Task: estimate the PBE0-D3(BJ) result for the gas-phase reaction Pb(OH)4 → Pb(OH)3 + OH.
Answer: Pb-O distance to the leaving ligand in the reactant 2.046 Å, total Wiberg-Mayer bond order to the leaving ligand 0.74, relaxed force constant of the bond that breaks 278 N/m, Bader charge on the leaving ligand in the reactant -0.52 e and electronic dissociation energy to unrelaxed fragments 257 kJ/mol